Simulation summary

At the GGA-PBEsol level, Rh_6 cluster on 1L-WS2 (unreacted with the surface) (remark: the same calculation in r2SCAN+rVV10 missed its lab check; the program warned about an electronic state; the flat form isn't level) shows an energy of the heaped or upright form less the flat-lying form of -0.49 eV.
At the GGA-PBEsol level, a 4-atom Au cluster on Mo(110) (unreacted with the surface) (remark: the same calculation in r2SCAN+rVV10 missed its lab check; a larger cell may hold a lower, longer shape) shows an energy of the heaped or upright form less the flat-lying form of 0.96 eV.
At the r2SCAN+rVV10 level, 5-atom Au nucleus on a Pt(111) substrate (unreacted with the surface) (remark: this method missed its lab check; a larger cell may hold a lower, longer shape; the program warned about an electronic state) shows an energy of the heaped or upright form less the flat-lying form of 0.47 eV.
According to rev-vdW-DF2, 4-atom Ir nanocluster on adsorbate-free beta-Si3N4(0001) (unreacted with the surface) (remark: the same calculation in r2SCAN+rVV10 missed its lab check; its magnetic state differs between methods; the surface is metastable, as it has a lower form) has an energy of the heaped or upright form less the flat-lying form of 0.01 eV.
At the GGA-PBEsol level, a 4-atom Al cluster on a free monolayer of MoS2, with one top S in 16 missing (unreacted with the surface) (remark: the same calculation in r2SCAN+rVV10 missed its lab check; the flat form isn't level) shows an energy of the heaped or upright form less the flat-lying form of -0.37 eV.
At the GGA-PBEsol level, a 3-atom iridium nucleus on the clean MgO(100) surface (unreacted with the surface) (remark: the same calculation in r2SCAN+rVV10 missed its lab check) shows an energy of the heaped or upright form less the flat-lying form of -0.44 eV.
At the HSE06+D3(BJ)//r2SCAN+rVV10 level, a 4-atom Cu cluster on bare rutile TiO2(110) (unreacted with the surface) (remark: the same calculation in r2SCAN+rVV10 missed its lab check; the program warned about an electronic state; depends on the slab's thickness) shows an energy of the heaped or upright form less the flat-lying form of 0.29 eV.
At the GGA-PBEsol level, Pt_6/m-HfO2(-111) (clean surface) (unreacted with the surface) (remark: the same calculation in r2SCAN+rVV10 missed its lab check; rests on an intact structure that is metastable against reacting with the surface; the flat form isn't level) shows an energy of the heaped or upright form less the flat-lying form of -0.47 eV.
At the r2SCAN+rVV10 level, a 4-atom ruthenium nucleus on the clean TaC(100) surface (unreacted with the surface) (remark: this method missed its lab check; its magnetic state differs between methods) shows an energy of the heaped or upright form less the flat-lying form of 0.78 eV.
According to GGA-PBEsol, Ru_4 cluster on 1L-MoSe2 (unreacted with the surface) (remark: the same calculation in r2SCAN+rVV10 missed its lab check; the flat form isn't level) has an energy of the heaped or upright form less the flat-lying form of -1.06 eV.
At the r2SCAN+rVV10 level, a 2-atom rhodium nucleus on the clean TiN(100) surface (unreacted with the surface) (remark: this method missed its lab check) shows an energy of the heaped or upright form less the flat-lying form of 1.85 eV.
At the rev-vdW-DF2 level, the Ag_6 cluster on α-Al2O3(0001) hydroxylated with 15.3 bridging OH per nm² (unreacted with the surface) (remark: the same calculation in r2SCAN+rVV10 missed its lab check; the flat form isn't level) shows an energy of the heaped or upright form less the flat-lying form of 0.10 eV.
According to r2SCAN+rVV10, an Ir_3 cluster adsorbed on the α-cristobalite SiO2(101) surface at a coverage of 4.9 single silanols/nm² (unreacted with the surface) (remark: this method missed its lab check; may include a change of the surface itself; rests on an intact structure that is metastable against reacting with the surface) has an energy of the heaped or upright form less the flat-lying form of -0.28 eV.
According to rev-vdW-DF2, a 3-atom tin nucleus on the clean AlN(10-10) surface (unreacted with the surface) (remark: the same calculation in r2SCAN+rVV10 missed its lab check) has an energy of the heaped or upright form less the flat-lying form of 1.21 eV.
At the rev-vdW-DF2 level, a cluster of 4 Ag atoms on graphene (unreacted with the surface) (remark: the same calculation in r2SCAN+rVV10 missed its lab check; the flat form may be barely stable, or a saddle) shows an energy of the heaped or upright form less the flat-lying form of -0.11 eV.
According to rev-vdW-DF2, Fe_2 cluster on 1L-WSe2 (unreacted with the surface) (remark: the same calculation in r2SCAN+rVV10 missed its lab check; rests on an intact structure that is metastable against reacting with the surface; the flat form isn't level) has an energy of the heaped or upright form less the flat-lying form of -0.04 eV.
At the GGA-PBEsol level, a supported Ti_4 cluster on 1L HfS2 (1T polytype) (unreacted with the surface) (remark: the same calculation in r2SCAN+rVV10 missed its lab check) shows an energy of the heaped or upright form less the flat-lying form of 0.23 eV.
At the r2SCAN+rVV10 level, W_2 cluster on 1L-MoTe2 (unreacted with the surface) (remark: this method missed its lab check; rests on an intact structure that is metastable against reacting with the surface) shows an energy of the heaped or upright form less the flat-lying form of 0.12 eV.
According to GGA-PBEsol, 5-atom Nb nucleus on a Ru(0001) substrate (unreacted with the surface) (remark: the same calculation in r2SCAN+rVV10 missed its lab check) has an energy of the heaped or upright form less the flat-lying form of 1.51 eV.
At the rev-vdW-DF2 level, tungsten cluster (n = 6) on a bare alpha-phase MoO3(010) substrate (unreacted with the surface) (remark: the same calculation in r2SCAN+rVV10 missed its lab check; an atom lies within the surface; rests on an intact structure that is metastable against reacting with the surface; the flat form may be barely stable, or a saddle; the flat form isn't level) shows an energy of the heaped or upright form less the flat-lying form of -1.08 eV.
At the HSE06+D3(BJ)//r2SCAN+rVV10 level, Mo_2 on Si(111):CH3, one CH3 per outermost Si atom (unreacted with the surface) (remark: the same calculation in r2SCAN+rVV10 missed its lab check; rests on an intact structure that is metastable against reacting with the surface) shows an energy of the heaped or upright form less the flat-lying form of 0.11 eV.
At the rev-vdW-DF2 level, a 4-atom Ag cluster on bare Ge(100), with buckled dimers (p(2×2)) (unreacted with the surface) (remark: the same calculation in r2SCAN+rVV10 missed its lab check; may include a change of the surface itself; an atom lies within the surface) shows an energy of the heaped or upright form less the flat-lying form of 0.56 eV.
According to GGA-PBEsol, 5-atom Al nucleus on a Ti(0001) substrate (unreacted with the surface) (remark: the same calculation in r2SCAN+rVV10 missed its lab check; a larger cell may hold a lower, longer shape; the program warned about an electronic state; the slab's magnetism may be an artefact) has an energy of the heaped or upright form less the flat-lying form of 1.37 eV.
According to RPBE, 4-atom W cluster on the unpassivated (001) surface of β-Mo2N-type tetragonal W2N (unreacted with the surface) (remark: the same calculation in r2SCAN+rVV10 missed its lab check; rests on an intact structure that is metastable against reacting with the surface; the surface is metastable, as it has a lower form) has an energy of the heaped or upright form less the flat-lying form of 0.73 eV.
At the rev-vdW-DF2 level, a 4-atom W cluster on bare GaN(10-10) (unreacted with the surface) (remark: the same calculation in r2SCAN+rVV10 missed its lab check; rests on an intact structure that is metastable against reacting with the surface; the flat form isn't level) shows an energy of the heaped or upright form less the flat-lying form of 0.55 eV.
According to r2SCAN+rVV10, Sb_3 on one layer of hexagonal BN (h-BN) (unreacted with the surface) (remark: this method missed its lab check) has an energy of the heaped or upright form less the flat-lying form of 0.13 eV.
According to r2SCAN+rVV10, a 4-atom tungsten nucleus on the clean ZrN(100) surface (unreacted with the surface) (remark: this method missed its lab check) has an energy of the heaped or upright form less the flat-lying form of 2.08 eV.
According to r2SCAN+rVV10, 2-atom Ru nanocluster on adsorbate-free beta-Mo2N(001) (unreacted with the surface) (remark: this method missed its lab check; rests on an intact structure that is metastable against reacting with the surface; the slab's magnetism may be an artefact) has an energy of the heaped or upright form less the flat-lying form of 1.99 eV.
According to r2SCAN+rVV10, a 4-atom Ag cluster on Ir(111) (unreacted with the surface) (remark: this method missed its lab check) has an energy of the heaped or upright form less the flat-lying form of 0.69 eV.
According to RPBE, a cluster of 5 Ni atoms on the clean (100) surface of distorted cubic TaN (unreacted with the surface) (remark: the same calculation in r2SCAN+rVV10 missed its lab check; a soft, vacancy-free slab, unlike the real crystal; the flat form isn't level) has an energy of the heaped or upright form less the flat-lying form of -0.06 eV.
At the GGA-PBEsol level, a 6-atom rhodium nucleus on the clean RuAl(110) surface (unreacted with the surface) (remark: the same calculation in r2SCAN+rVV10 missed its lab check; a larger cell may hold a lower, longer shape) shows an energy of the heaped or upright form less the flat-lying form of 1.17 eV.
According to GGA-PBEsol, 3-atom Ag nucleus on a W(110) substrate (unreacted with the surface) (remark: the same calculation in r2SCAN+rVV10 missed its lab check; the heaped form may be barely stable, or a saddle) has an energy of the heaped or upright form less the flat-lying form of 1.37 eV.